Simulation summary

compound; symmetry; system; functional; remark; result
DyGa3; No. 166; -; r2SCAN; -; "G 50 GPa; E 123 GPa"
KMgAs; P4/nmm; temperature: 300; Boltzmann equation in PET-MAD, on a structure that the potential relaxed and DFT didn't; -; "κC/(κP + κC) at room temperature (phonon BTE, ML potential) 1.95 %; 4ph share of the total scattering rate of heat-carrying phonons at room temperature (phonon BTE with an ML potential) 12.6 %; phonon mean free path at which the normalized cumulative κL reaches 0.5 (BTE with an MLFF, T = 300 K) 22.3 nm; aa component of the lattice thermal conductivity tensor at room temperature (phonon Boltzmann equation, ML interatomic potential) 5.44 W/(m·K); b-axis lattice thermal conductivity at room temperature (machine-learned interatomic potential, phonon BTE) 5.44 W/(m·K); phonon thermal conductivity along the c axis at room temperature from the BTE with an ML potential 1.73 W/(m·K)"
ZnSi6P2; I41/amd; -; r2SCAN; -; V/N 19.7 Å³/atom
Pb2Ac2O7; No. 227; -; r2SCAN; -; "ρ 9.22 g/cc; E_coh 5.27 eV/atom"
ZnSnP2; No. 115; -; HSE06; -; smallest HSE06 direct gap between the first and second conduction bands near the band edge (up to 5 eV) 0.62 eV
CdSb2; No. 98; temperature: 300, bands: hse06, doping: 19; Boltzmann transport at a constant relaxation time (r²SCAN's bands fitted to HSE06's, with spin-orbit coupling); -; "thermopower at room temperature for 10¹⁹ cm⁻³ hole doping within the constant scattering time approximation 255 uV/K; conductivity mass of holes (p = 10¹⁹ cm⁻³, T = 300 K) 0.32 m0; Nv*K* (p-type, 10¹⁹ cm⁻³, 300 K) 3.2; peak thermoelectric power factor (PF) for holes at room temperature with a constant relaxation time of 10 fs 24.5 μW/(cm K²); maximum p-type power factor along the best axis at room temperature (τ = 10 fs) 29.1 μW/(cm K²); ratio of the maximum p-type power factor along the best axis to the worst-axis power factor at the same carrier concentration and 300 K 1.8"
InGeSiP; No. 25; -; r²SCAN+rVV10; -; "G 46 GPa; E 114 GPa"
Sc2Ga3HO6F; P2/m; temperature: 300; r2SCAN; -; "r2SCAN-BTE phonon thermal conductivity at room temperature, maximised over all directions 20.33 W/(m·K); isotopically pure average lattice thermal conductivity at room temperature (r2SCAN, BTE) 10.68 W/(m·K); fractional four-phonon contribution to the inverse lifetime of heat-carrying phonons at room temperature from Boltzmann transport theory at the r2SCAN level 8.0 %; phonon MFP at 50% of cumulative κL at room temperature from the Boltzmann transport equation with r2SCAN 76.4 nm; κph,a (300 K, r2SCAN BTE) 7.83 W/(m·K); lattice thermal conductivity along the b axis at room temperature (BTE, r2SCAN) 20.33 W/(m·K)"
CuAuAs2Te2; No. 9; (1 1 2) surface plane; r2SCAN; -; surface energy per unit area 0.34 J/m^2
Li3Zn; No. 221; -; r2SCAN; -; formation energy -0.06 eV/atom
SrLaO2; No. 141; -; r2SCAN; -; "G 62 GPa; E 157 GPa"
InC3Te; No. 166; temperature: 300; Boltzmann equation in the hybrid HSE06+D3; without scattering by electrons; "average κL at room temperature (HSE06, BTE) 110.25 W/(m·K); lowest principal lattice thermal conductivity (LTC) at room temperature from an HSE06 phonon BTE calculation 1.24 W/(m·K); lattice thermal conductivity anisotropy ratio κ_max/κ_min at room temperature (BTE, HSE06) 133.35"